First-principles data

DD-r2SCAN predicts that a substitutional tantalum impurity at the hafnium site in m-HfO2 (net spin 1 μB at charge 0 and 2 μB at charge -1) has a configuration-coordinate difference ΔQ between the q = 0 and q = -1 equilibrium geometries of 1.52 amu^½ Å and a maximum atomic displacement between charge states 0 and -1 of 0.11 Å.